First-principles data

[DFT (r2SCAN)] Ba₂SrUO₆ (#148): frequency ω of the strongest infrared-active mode = 511 cm-1, intensity of the strongest infrared line = 3332 km/mol, infrared intensity sum = 7725 km/mol, ω_LO,max = 644 cm-1
[r2SCAN+U and HSE06] NiAlS₂ (#24): frequency ω of the strongest infrared-active mode = 440 cm-1, intensity of the strongest infrared line = 379 km/mol, infrared intensity sum = 1288 km/mol, ω_LO,max = 493 cm-1